Relaxed structures from a DFT study of an As vacancy near the interface of HfO2 on Ga-terminated GaAs(001)

They can include metastable forms and reference structures, such as a clean host or a free molecule. Learned potentials proposed many of the starting structures, and made any amorphous part.

A periodic cell (As39Ga48H2Hf38O87, net moment 1 μB), relaxed in r2SCAN:
214
Lattice="11.3358 0 0 0 11.3358 0 0.2078 -0.655 27.7449" pbc="T T T"
Ga 3.378 10.892 0.233
Ga 8.31 0.391 0.261
Ga 5.521 8.331 0.259
Ga 11.068 3.074 0.394
Ga 5.927 2.717 0.456
Ga 2.521 5.57 0.471
Ga 0.411 8.186 0.583
Ga 8.691 5.61 0.767
As 7.183 9.812 1.56
As 4.347 1.324 1.669
As 9.932 1.413 1.779
As 4.198 6.933 1.779
As 1.666 9.866 1.769
As 1.347 4.098 1.911
As 7.157 4.199 1.951
As 10.119 7.073 2.008
Ga 0.126 -0.047 3.123
Ga 5.789 11.218 3.107
Ga 2.921 2.702 3.191
Ga 5.685 5.636 3.249
Ga 8.584 8.554 3.191
Ga 8.578 2.766 3.327
Ga 2.909 8.42 3.291
Ga 0.091 5.588 3.408
As 1.497 1.333 4.626
As 7.125 1.312 4.633
As 4.309 4.16 4.63
As 7.145 7.081 4.593
As 4.34 9.911 4.641
As 10.028 9.922 4.603
As 1.531 7.019 4.73
As 9.975 4.173 4.751
Ga 0.074 8.472 6.049
Ga 5.741 8.472 6.046
Ga 2.933 0.012 6.139
Ga 8.584 -0.041 6.05
Ga 0.102 2.736 6.101
Ga 5.73 2.748 6.084
Ga 2.933 5.582 6.104
Ga 8.501 5.624 6.07
As 9.937 7.062 7.413
As 9.983 1.346 7.504
As 1.518 4.165 7.49
As 7.125 4.176 7.525
As 4.366 7.012 7.473
As 1.496 9.861 7.488
As 7.128 9.913 7.453
As 4.28 1.527 7.634
Ga 11.359 5.601 8.756
Ga 8.53 8.468 8.827
Ga 11.4 -0.074 8.913
Ga 5.703 -0.017 8.905
Ga 8.576 2.762 8.948
Ga 2.907 8.395 8.874
Ga 5.646 5.539 9.003
Ga 2.982 3.145 9.237
As 1.549 1.374 10.23
As 1.514 6.848 10.19
As 10.046 4.189 10.295
As 7.171 7.053 10.26
As 4.352 9.819 10.29
As 9.959 9.787 10.275
As 7.178 1.286 10.376
Ga 2.967 5.064 11.219
Ga 11.378 8.256 11.543
Ga 2.879 -0.102 11.625
Ga 8.639 5.684 11.622
Ga 0.171 2.73 11.678
Ga 5.728 8.369 11.742
Ga 8.496 -0.251 11.801
Ga 6.206 2.298 12.392
As 4.25 6.691 12.729
As 1.512 9.627 12.838
As 10.091 1.268 12.954
As 4.174 1.252 13.222
As 1.562 4.089 13.171
As 7.285 4.385 13.152
As 9.998 6.998 13.153
As 7.032 9.704 13.367
O 7.105 1.525 13.963
Ga 11.197 10.795 14.065
Ga 8.583 2.639 14.212
Ga 2.84 8.08 14.174
Ga 5.527 5.512 14.417
Ga 0.301 5.767 14.446
Ga 5.905 0.239 14.645
Ga 3.222 2.995 14.655
Ga 8.706 8.443 14.688
O 9.812 9.915 14.964
O 1.664 6.908 15.066
H 3.693 8.928 15.149
O 4.323 4.359 15.307
O 0.6 -0.205 15.739
O 8.911 2.764 16.061
O 5.868 6.182 16.122
O 3.132 2.058 16.221
O 11.027 5.325 16.176
O 5.994 0.973 16.398
O 8.235 7.774 16.389
O 10.926 8.069 16.493
O 5.51 9.166 16.867
Hf 10.507 10.135 16.945
Hf 1.66 0.891 17.013
O 3.378 -0.22 17.081
O 0.741 2.723 17.068
Hf 1.446 7.034 17.113
O 8.759 -0.237 17.169
Hf 7.859 1.427 17.236
Hf 10.379 3.762 17.237
Hf 4.244 5.261 17.235
O 3.49 7.293 17.219
Hf 6.394 7.589 17.491
O 2.21 5.125 17.573
O 1.691 9.02 17.766
Hf 4.561 1.386 17.9
Hf 9.729 7.288 17.892
Hf 3.804 9.356 17.922
O 11.355 0.289 18.183
O 4.108 3.466 18.253
O 9.262 5.264 18.285
O 9.149 2.319 18.63
O 5.372 6.04 18.698
O 10.308 9.126 18.743
O 6.533 1.905 18.762
Hf 2.001 3.543 18.806
O 0.232 6.906 18.837
O 2.508 1.508 18.926
O 7.922 7.78 18.91
O 4.902 -0.21 19.123
O 11.27 3.822 19.129
O 5.061 8.428 19.367
Hf 0.894 8.928 19.664
Hf 10.606 1.083 19.887
O 2.731 10.05 20.018
O 2.548 7.318 20.05
Hf 9.64 4.667 20.179
Hf 7.658 2.101 20.421
O 8.821 0.424 20.466
O 2.311 4.565 20.536
Hf 4.533 6.728 20.527
O 0.224 10.706 20.663
Hf 4.909 9.965 20.796
O 7.741 4.104 20.876
Hf 7.94 8.017 20.854
O 0.819 1.851 21.049
Hf 2.327 0.409 21.139
O 9.749 2.715 21.098
O 9.283 6.504 21.082
O 5.064 4.731 21.305
O 6.794 9.67 21.316
O 6.451 6.789 21.355
O 11.177 5.051 21.509
Hf 1.464 6.361 21.482
O 0.458 8.145 21.517
O 3.513 2.157 21.692
O 9.266 9.355 21.658
O 6.735 1.112 21.891
O 4.389 8.336 21.949
O 4.171 -0.091 22.125
Hf 3.419 4.039 22.215
Hf 8.1 -0.431 22.331
O 3.247 6.196 22.413
Hf 11.283 3.107 22.459
Hf 6.695 4.963 22.459
Hf 11.098 9.834 22.644
O 1.643 10.732 22.741
Hf 10.055 6.306 23.084
O 9.93 0.167 23.16
O 1.658 3.88 23.207
O 7.994 6.291 23.341
Hf 4.745 1.451 23.388
O 9.926 4.24 23.532
O 0.704 6.403 23.512
O 6.38 3.051 23.569
Hf 4.161 7.637 23.849
O 10.154 8.309 23.758
O 0.367 1.961 24.03
O 5.576 5.643 24.059
O 7.704 10.238 24.149
O 3.928 3.408 24.19
O 4.361 9.774 24.417
O 3.008 1.103 24.49
O 2.301 8.301 24.524
O 6.04 7.999 24.587
Hf 2.428 10.39 24.709
O 5.915 0.703 24.847
O 0.193 10.239 24.785
Hf 1.946 2.927 25.083
Hf 10.58 0.714 25.173
O 3.342 6.134 25.222
O 9.154 2.156 25.292
Hf 7.143 2.358 25.345
O 9.653 6.268 25.282
Hf 7.411 6.529 25.312
Hf 6.154 9.856 25.32
Hf 1.395 6.579 25.415
O 7.774 4.395 25.504
Hf 9.874 4.247 25.57
O 0.632 4.565 25.566
Hf 9.896 8.809 25.648
Hf 4.754 4.709 25.702
O 8.007 8.328 26.154
O 0.523 1.807 26.471
O 9.591 10.689 26.493
O 5.739 3.082 26.645
O 11.427 7.934 26.555
O 2.505 10.636 26.62
O 3.099 3.89 26.662
O 5.854 6.24 26.707
O 7.329 0.968 27.219
O 5.093 9.28 27.174
H 8.242 5.92 27.461
O 1.765 6.314 27.512
O 10.037 3.749 27.576

A periodic cell (As39Ga48H2Hf38O87, charge +1), relaxed in r2SCAN:
214
Lattice="11.3358 0 0 0 11.3358 0 0.2078 -0.655 27.7449" pbc="T T T"
Ga 8.312 0.381 0.248
Ga 5.524 8.325 0.236
Ga 3.376 10.877 0.202
Ga 5.923 2.702 0.441
Ga 11.061 3.072 0.376
Ga 2.52 5.563 0.458
Ga 0.408 8.185 0.576
Ga 8.687 5.604 0.766
As 7.19 9.8 1.549
As 4.348 1.304 1.658
As 9.938 1.403 1.77
As 4.207 6.924 1.766
As 1.672 9.857 1.765
As 1.348 4.089 1.901
As 7.162 4.177 1.946
As 10.129 7.061 2.008
Ga 0.133 -0.054 3.097
Ga 5.8 11.205 3.081
Ga 2.919 2.68 3.155
Ga 5.694 5.625 3.217
Ga 8.6 8.553 3.167
Ga 8.588 2.751 3.309
Ga 2.916 8.4 3.268
Ga 0.112 5.583 3.392
As 1.505 1.319 4.612
As 7.143 1.29 4.624
As 4.312 4.145 4.595
As 7.158 7.068 4.564
As 4.345 9.898 4.62
As 10.047 9.911 4.59
As 10.001 4.155 4.733
As 1.549 7.006 4.734
Ga 8.608 -0.061 6.033
Ga 5.704 2.713 6.024
Ga 8.553 5.64 6.01
Ga 0.091 8.468 6.034
Ga 5.767 8.475 5.994
Ga 2.933 -0.013 6.111
Ga 0.131 2.726 6.084
Ga 2.931 5.525 6.075
As 7.183 4.121 7.445
As 4.331 7.03 7.435
As 9.965 7.053 7.408
As 7.155 9.876 7.434
As 10.023 1.327 7.485
As 1.536 4.142 7.509
As 1.513 9.842 7.493
As 4.281 1.503 7.598
Ga 6.034 5.854 8.64
Ga 5.702 -0.056 8.831
Ga 11.385 5.602 8.757
Ga 8.581 8.471 8.826
Ga 0.106 -0.071 8.915
Ga 8.645 2.755 8.915
Ga 2.903 8.399 8.922
Ga 3.017 3.103 9.231
As 1.507 6.849 10.225
As 7.19 1.275 10.261
As 1.604 1.361 10.261
As 10.07 4.181 10.285
As 7.237 7.054 10.336
As 4.373 9.825 10.283
As 9.965 9.814 10.289
Ga 2.938 5.086 11.325
Ga 11.37 8.269 11.586
Ga 2.946 -0.099 11.681
Ga 0.187 2.723 11.659
Ga 8.651 5.574 11.695
Ga 8.464 -0.239 11.814
Ga 5.711 8.387 11.755
Ga 5.985 2.502 11.93
As 4.265 6.706 12.756
As 10.08 1.273 12.9
As 1.522 9.651 12.865
As 7.207 4.22 13.146
As 4.35 1.315 13.198
As 1.549 4.065 13.188
As 9.978 6.98 13.175
As 7.024 9.715 13.364
Ga 11.174 10.815 14.073
Ga 2.858 8.11 14.213
Ga 8.628 2.575 14.262
Ga 5.512 5.493 14.445
Ga 0.319 5.79 14.47
Ga 6.01 0.248 14.727
Ga 3.242 2.982 14.651
Ga 8.706 8.45 14.725
O 7.578 1.23 14.906
O 9.794 9.928 14.949
O 1.669 6.945 15.056
H 3.764 8.964 15.124
O 4.282 4.372 15.309
O 0.559 -0.161 15.73
O 9.041 2.943 16.044
O 5.863 6.165 16.128
O 3.119 1.99 16.15
O 11.114 5.385 16.212
O 8.199 7.784 16.394
O 5.821 0.806 16.497
O 10.879 8.087 16.494
O 5.464 9.152 16.89
Hf 1.651 0.895 17.021
Hf 7.826 1.437 17.032
Hf 10.471 10.167 16.963
O 0.78 2.753 17.116
Hf 1.401 7.022 17.127
O 3.319 -0.248 17.167
O 8.745 -0.221 17.204
O 3.457 7.294 17.204
Hf 10.415 3.808 17.27
Hf 4.211 5.262 17.257
Hf 6.365 7.592 17.512
O 2.191 5.143 17.622
O 1.655 9.002 17.772
Hf 9.703 7.322 17.917
Hf 4.545 1.366 17.966
Hf 3.756 9.324 17.964
O 11.353 0.284 18.178
O 4.066 3.465 18.244
O 9.268 5.299 18.291
O 6.539 1.955 18.64
O 9.156 2.315 18.562
O 5.341 6.048 18.704
Hf 1.986 3.539 18.845
O 10.286 9.149 18.754
O 0.201 6.923 18.853
O 7.891 7.808 18.92
O 2.481 1.508 18.951
O 4.897 -0.161 19.221
O 11.262 3.83 19.181
O 5.049 8.436 19.393
Hf 0.867 8.945 19.672
Hf 10.586 1.126 19.853
O 2.717 10.041 20.022
O 2.536 7.322 20.056
Hf 9.624 4.691 20.186
Hf 7.649 2.112 20.308
O 8.822 0.441 20.438
Hf 4.515 6.733 20.549
O 2.29 4.582 20.564
O 0.219 10.729 20.659
O 7.714 4.11 20.836
Hf 4.891 9.972 20.834
Hf 7.918 8.039 20.868
Hf 2.302 0.414 21.131
O 0.802 1.864 21.051
O 9.728 2.738 21.083
O 9.267 6.53 21.086
O 5.042 4.734 21.305
O 6.437 6.792 21.361
O 6.773 9.679 21.355
O 11.155 5.074 21.53
Hf 1.452 6.375 21.494
O 0.441 8.158 21.524
O 9.25 9.389 21.64
O 3.493 2.161 21.697
O 6.727 1.148 21.817
O 4.367 8.333 21.97
O 4.136 -0.093 22.161
Hf 3.4 4.045 22.224
Hf 8.086 -0.379 22.296
Hf 6.685 4.949 22.437
O 3.232 6.2 22.432
Hf 11.263 3.114 22.451
Hf 11.073 9.851 22.634
O 1.62 10.742 22.749
Hf 10.041 6.315 23.081
O 9.919 0.196 23.153
O 1.639 3.885 23.218
O 7.984 6.268 23.333
Hf 4.719 1.454 23.391
O 9.911 4.245 23.541
O 0.688 6.417 23.527
O 6.371 3.055 23.572
O 10.116 8.317 23.743
Hf 4.157 7.634 23.861
O 0.349 1.972 24.032
O 5.571 5.644 24.056
O 7.701 10.28 24.126
O 3.915 3.409 24.195
O 4.356 9.77 24.44
O 2.992 1.108 24.505
O 2.296 8.298 24.536
O 6.05 8.007 24.558
Hf 2.422 10.386 24.699
O 5.904 0.712 24.843
O 11.502 10.23 24.781
Hf 1.928 2.925 25.083
Hf 10.562 0.713 25.152
O 3.34 6.127 25.236
O 9.143 2.162 25.306
Hf 7.135 2.361 25.332
O 9.627 6.286 25.292
Hf 7.399 6.535 25.289
Hf 6.178 9.86 25.301
Hf 1.393 6.577 25.417
O 7.761 4.402 25.52
Hf 9.86 4.256 25.567
O 0.618 4.572 25.584
Hf 9.89 8.802 25.638
Hf 4.753 4.702 25.69
O 7.982 8.352 26.143
O 0.515 1.802 26.468
O 9.586 10.683 26.493
O 11.418 7.927 26.559
O 2.475 10.626 26.62
O 5.736 3.074 26.65
O 3.099 3.883 26.668
O 5.851 6.245 26.7
O 7.317 0.943 27.223
O 5.094 9.276 27.177
H 8.222 5.935 27.501
O 1.772 6.319 27.525
O 10.029 3.748 27.582

A periodic cell (As39Ga48H2Hf38O87, charge +1), relaxed in r2SCAN:
214
Lattice="11.3358 0 0 0 11.3358 0 0.2078 -0.655 27.7449" pbc="T T T"
Ga 8.311 0.362 0.243
Ga 5.52 8.314 0.238
Ga 3.376 10.866 0.203
Ga 5.926 2.679 0.442
Ga 11.07 3.059 0.372
Ga 2.518 5.546 0.462
Ga 0.404 8.165 0.58
Ga 8.682 5.582 0.765
As 7.195 9.771 1.542
As 4.355 1.279 1.665
As 9.952 1.379 1.75
As 4.213 6.893 1.759
As 1.675 9.838 1.756
As 1.345 4.072 1.906
As 7.17 4.147 1.947
As 10.119 7.04 2.005
Ga 5.804 11.158 3.079
Ga 0.134 11.257 3.088
Ga 2.931 2.669 3.154
Ga 5.697 5.593 3.22
Ga 2.914 8.367 3.246
Ga 8.591 8.522 3.175
Ga 8.613 2.72 3.297
Ga 0.088 5.557 3.396
As 7.178 1.24 4.586
As 1.51 1.296 4.592
As 4.314 4.127 4.602
As 7.162 7.029 4.576
As 4.362 9.813 4.61
As 10.05 9.882 4.586
As 1.524 7 4.708
As 9.987 4.133 4.752
Ga 2.927 -0.095 6.035
Ga 8.621 -0.097 6.035
Ga 5.78 2.685 5.966
Ga 2.925 5.565 6.048
Ga 0.074 8.439 6.044
Ga 5.757 8.383 6.04
Ga 0.147 2.707 6.074
Ga 8.516 5.598 6.059
As 4.353 1.372 7.437
As 9.976 7.002 7.432
As 7.172 9.814 7.424
As 10.034 1.318 7.474
As 1.574 4.138 7.477
As 7.118 4.115 7.466
As 4.347 6.933 7.489
As 1.513 9.826 7.483
Ga 5.736 -0.099 8.799
Ga 11.396 5.532 8.776
Ga 8.494 8.341 8.846
Ga 0.149 -0.037 8.908
Ga 8.62 2.755 8.858
Ga 3.32 3.094 8.924
Ga 5.439 5.227 8.934
Ga 2.948 8.395 8.871
As 7.196 1.275 10.232
As 1.727 1.493 10.181
As 1.461 6.931 10.208
As 7.035 6.871 10.231
As 9.916 9.815 10.234
As 10.022 4.186 10.281
As 4.368 9.842 10.268
Ga 2.947 -0.038 11.638
Ga 0.225 2.778 11.58
Ga 11.308 8.343 11.58
Ga 8.582 5.632 11.654
Ga 5.784 8.427 11.674
Ga 8.492 -0.2 11.782
Ga 5.975 2.55 11.853
Ga 2.646 5.716 11.925
As 1.499 9.718 12.828
As 10.116 1.329 12.861
As 4.36 6.981 13.02
As 7.199 4.234 13.124
As 4.346 1.378 13.159
As 9.921 7.029 13.155
As 1.456 4.093 13.282
As 7.036 9.772 13.322
Ga 11.16 10.867 14.066
Ga 8.639 2.6 14.24
Ga 2.769 8.305 14.36
Ga 5.574 5.487 14.499
Ga 0.221 5.887 14.528
Ga 6.016 0.309 14.684
Ga 3.256 3.013 14.651
Ga 8.673 8.508 14.719
O 7.61 1.238 14.883
O 9.796 9.958 14.943
O 1.635 6.995 15.066
O 4.282 4.406 15.307
H 3.454 9.249 15.364
O 0.565 -0.145 15.724
O 9.044 2.968 16.027
O 3.114 2.014 16.137
O 5.931 6.111 16.192
O 11.08 5.444 16.268
O 8.205 7.815 16.389
O 5.819 0.852 16.46
O 10.896 8.115 16.49
O 5.479 9.139 16.861
Hf 1.651 0.917 17.015
Hf 7.831 1.453 17.015
Hf 10.473 10.181 16.958
O 0.772 2.772 17.11
O 3.323 -0.221 17.161
O 8.744 -0.204 17.198
Hf 1.419 7.024 17.151
O 3.48 7.28 17.186
Hf 10.403 3.814 17.287
Hf 4.226 5.26 17.277
Hf 6.377 7.593 17.533
O 2.198 5.143 17.628
O 1.683 8.999 17.781
Hf 9.719 7.327 17.899
Hf 3.779 9.341 17.931
Hf 4.551 1.374 17.958
O 11.36 0.293 18.174
O 4.072 3.463 18.252
O 9.26 5.308 18.307
O 9.164 2.329 18.545
O 6.547 1.954 18.629
O 5.343 6.048 18.728
O 10.296 9.158 18.745
O 2.481 1.519 18.944
Hf 1.984 3.545 18.856
O 0.206 6.935 18.86
O 7.909 7.809 18.92
O 4.912 -0.175 19.186
O 11.262 3.839 19.188
O 5.05 8.439 19.375
Hf 0.877 8.957 19.673
Hf 10.591 1.131 19.85
O 2.723 10.056 20.027
O 2.539 7.325 20.055
Hf 9.621 4.702 20.196
Hf 7.652 2.117 20.302
O 8.826 0.447 20.426
O 2.292 4.59 20.568
Hf 4.516 6.739 20.556
O 0.222 10.739 20.659
O 7.714 4.113 20.837
Hf 4.888 9.976 20.82
Hf 7.923 8.043 20.869
O 0.805 1.875 21.044
Hf 2.3 0.419 21.139
O 9.728 2.74 21.078
O 9.27 6.535 21.099
O 5.041 4.741 21.31
O 6.775 9.687 21.334
O 6.441 6.798 21.364
O 11.158 5.079 21.536
Hf 1.452 6.383 21.497
O 0.451 8.17 21.523
O 9.253 9.395 21.636
O 3.49 2.169 21.697
O 6.731 1.156 21.806
O 4.373 8.341 21.967
O 4.145 -0.084 22.147
Hf 3.4 4.051 22.232
Hf 8.085 -0.375 22.287
Hf 6.684 4.95 22.442
O 3.232 6.208 22.433
Hf 11.264 3.117 22.451
Hf 11.072 9.853 22.634
O 1.623 10.743 22.75
Hf 10.041 6.312 23.091
O 9.915 0.195 23.153
O 1.637 3.887 23.22
O 7.983 6.266 23.338
Hf 4.719 1.457 23.39
O 9.91 4.241 23.542
O 0.69 6.423 23.53
O 6.37 3.051 23.571
O 10.112 8.318 23.739
Hf 4.157 7.637 23.862
O 0.348 1.967 24.025
O 5.57 5.639 24.058
O 7.684 10.278 24.108
O 3.915 3.407 24.196
O 4.356 9.773 24.434
O 2.991 1.106 24.499
O 2.3 8.297 24.544
O 6.045 8.004 24.565
Hf 2.421 10.385 24.703
O 5.9 0.712 24.841
O 11.505 10.226 24.778
Hf 1.927 2.92 25.083
Hf 10.562 0.71 25.15
O 3.344 6.125 25.238
O 9.143 2.157 25.308
Hf 7.134 2.356 25.333
O 9.629 6.283 25.293
Hf 7.398 6.533 25.292
Hf 6.175 9.861 25.3
Hf 1.397 6.57 25.422
O 7.76 4.396 25.516
Hf 9.858 4.251 25.57
O 0.616 4.568 25.581
Hf 9.896 8.794 25.638
Hf 4.753 4.697 25.696
O 7.986 8.35 26.136
O 0.521 1.796 26.459
O 9.585 10.674 26.483
O 11.423 7.919 26.561
O 2.481 10.634 26.62
O 5.738 3.065 26.655
O 3.097 3.874 26.665
O 5.853 6.237 26.7
O 7.312 0.918 27.214
O 5.09 9.264 27.174
H 8.22 5.91 27.493
O 1.769 6.303 27.527
O 10.033 3.732 27.579

A periodic cell (As39Ga48H2Hf38O87, charge +1), relaxed in r2SCAN:
214
Lattice="11.3358 0 0 0 11.3358 0 0.2078 -0.655 27.7449" pbc="T T T"
Ga 5.525 8.326 0.248
Ga 3.379 10.885 0.225
Ga 8.312 0.389 0.258
Ga 5.924 2.712 0.449
Ga 11.064 3.074 0.388
Ga 2.52 5.566 0.464
Ga 0.411 8.186 0.578
Ga 8.689 5.609 0.764
As 7.185 9.809 1.557
As 4.346 1.316 1.666
As 9.933 1.411 1.78
As 4.199 6.931 1.772
As 1.666 9.862 1.77
As 1.345 4.096 1.907
As 7.156 4.194 1.947
As 10.123 7.071 2.006
Ga 0.127 -0.049 3.113
Ga 5.793 11.215 3.094
Ga 2.911 2.687 3.173
Ga 5.686 5.636 3.23
Ga 8.594 8.559 3.178
Ga 8.574 2.762 3.315
Ga 2.91 8.411 3.28
Ga 0.1 5.59 3.397
As 1.495 1.326 4.627
As 7.127 1.307 4.63
As 4.305 4.152 4.605
As 7.147 7.08 4.578
As 4.335 9.913 4.63
As 10.034 9.921 4.601
As 9.986 4.165 4.734
As 1.537 7.015 4.734
Ga 8.589 -0.044 6.04
Ga 8.539 5.641 6.024
Ga 0.081 8.474 6.043
Ga 5.759 8.496 6.011
Ga 2.933 0.006 6.136
Ga 0.101 2.73 6.096
Ga 5.691 2.724 6.05
Ga 2.914 5.532 6.078
As 4.317 7.039 7.432
As 9.945 7.065 7.41
As 9.983 1.342 7.501
As 1.511 4.148 7.499
As 7.177 4.119 7.472
As 1.503 9.853 7.494
As 7.13 9.916 7.451
As 4.272 1.524 7.636
Ga 6.028 5.872 8.633
Ga 11.363 5.601 8.751
Ga 8.569 8.505 8.815
Ga 0.075 -0.067 8.905
Ga 5.706 -0.012 8.899
Ga 2.894 8.407 8.923
Ga 8.602 2.735 8.986
Ga 2.976 3.136 9.248
As 1.552 1.373 10.242
As 1.499 6.843 10.207
As 10.061 4.186 10.297
As 7.221 7.098 10.315
As 4.355 9.833 10.295
As 9.971 9.807 10.288
As 7.168 1.281 10.383
Ga 2.916 5.062 11.278
Ga 2.875 -0.102 11.644
Ga 11.371 8.261 11.553
Ga 0.165 2.716 11.692
Ga 8.661 5.644 11.652
Ga 8.486 -0.25 11.815
Ga 5.69 8.389 11.77
Ga 6.194 2.289 12.402
As 4.242 6.683 12.733
As 1.509 9.624 12.846
As 10.083 1.261 12.964
As 4.167 1.247 13.233
As 1.545 4.079 13.186
As 7.274 4.374 13.162
As 9.993 7.003 13.157
As 7.031 9.699 13.378
O 7.1 1.507 13.953
Ga 11.194 10.79 14.077
Ga 8.571 2.626 14.225
Ga 2.838 8.077 14.186
Ga 5.526 5.516 14.429
Ga 0.293 5.774 14.454
Ga 5.895 0.234 14.662
Ga 3.223 2.995 14.666
Ga 8.704 8.437 14.71
O 9.807 9.91 14.965
O 1.66 6.908 15.068
H 3.716 8.925 15.135
O 4.317 4.364 15.303
O 0.598 -0.21 15.743
O 8.899 2.751 16.064
O 5.862 6.188 16.125
O 3.127 2.058 16.222
O 11.013 5.303 16.159
O 5.993 0.973 16.4
O 8.226 7.771 16.398
O 10.915 8.06 16.496
O 5.501 9.172 16.87
Hf 1.656 0.89 17.019
Hf 10.507 10.13 16.956
O 3.377 -0.217 17.078
O 0.736 2.719 17.065
Hf 1.443 7.038 17.124
O 8.756 -0.249 17.172
Hf 10.371 3.753 17.241
Hf 4.237 5.263 17.24
O 3.485 7.299 17.22
Hf 7.857 1.415 17.251
Hf 6.382 7.596 17.505
O 2.203 5.127 17.572
O 1.683 9.025 17.767
Hf 4.556 1.387 17.91
Hf 9.72 7.289 17.906
Hf 3.798 9.364 17.933
O 11.352 0.287 18.187
O 4.104 3.468 18.252
O 9.261 5.263 18.285
O 9.149 2.316 18.63
O 5.364 6.041 18.701
O 6.528 1.9 18.769
Hf 1.996 3.544 18.809
O 0.228 6.904 18.838
O 10.307 9.125 18.75
O 2.507 1.509 18.925
O 7.914 7.787 18.916
O 4.895 -0.211 19.127
O 11.267 3.821 19.128
O 5.061 8.429 19.369
Hf 0.894 8.928 19.673
Hf 10.603 1.08 19.893
O 2.728 10.05 20.02
O 2.542 7.321 20.05
Hf 9.638 4.666 20.181
Hf 7.653 2.101 20.43
O 8.815 0.423 20.469
O 2.309 4.566 20.535
Hf 4.528 6.728 20.532
O 0.223 10.705 20.668
Hf 4.908 9.964 20.803
O 7.739 4.105 20.877
Hf 7.936 8.018 20.863
Hf 2.324 0.407 21.145
O 0.817 1.851 21.051
O 9.746 2.713 21.099
O 9.283 6.506 21.077
O 5.061 4.73 21.305
O 6.791 9.669 21.33
O 6.445 6.79 21.357
O 11.175 5.05 21.51
Hf 1.461 6.359 21.485
O 0.453 8.143 21.521
O 3.511 2.154 21.694
O 9.264 9.356 21.663
O 6.731 1.112 21.898
O 4.383 8.337 21.951
O 4.167 -0.093 22.13
Hf 3.417 4.037 22.214
Hf 8.1 -0.43 22.337
O 3.246 6.195 22.414
Hf 11.281 3.107 22.46
Hf 6.692 4.965 22.456
Hf 11.096 9.832 22.649
O 1.641 10.73 22.746
Hf 10.053 6.307 23.081
O 9.932 0.171 23.16
O 1.656 3.88 23.208
O 7.993 6.294 23.335
Hf 4.743 1.448 23.39
O 9.923 4.242 23.532
O 0.703 6.401 23.514
O 6.378 3.054 23.572
O 10.152 8.307 23.761
Hf 4.161 7.637 23.851
O 0.365 1.961 24.034
O 5.576 5.646 24.059
O 3.926 3.407 24.19
O 7.716 10.238 24.159
O 4.36 9.773 24.424
O 3.007 1.102 24.495
O 2.3 8.299 24.526
O 6.042 8.002 24.581
Hf 2.427 10.388 24.711
O 5.919 0.702 24.847
O 0.188 10.236 24.788
Hf 1.945 2.925 25.082
Hf 10.578 0.712 25.17
O 3.342 6.131 25.225
O 9.153 2.157 25.296
Hf 7.144 2.36 25.341
O 9.646 6.27 25.284
Hf 7.409 6.53 25.305
Hf 6.159 9.857 25.319
Hf 1.395 6.578 25.413
O 7.771 4.398 25.509
Hf 9.874 4.248 25.567
O 0.63 4.565 25.571
Hf 9.891 8.807 25.649
Hf 4.755 4.706 25.697
O 8 8.328 26.162
O 0.521 1.804 26.473
O 9.593 10.687 26.5
O 5.739 3.078 26.647
O 11.424 7.931 26.558
O 2.496 10.632 26.625
O 3.102 3.886 26.665
O 5.854 6.24 26.706
O 7.326 0.96 27.225
O 5.095 9.279 27.178
H 8.233 5.929 27.478
O 1.767 6.316 27.516
O 10.033 3.75 27.579
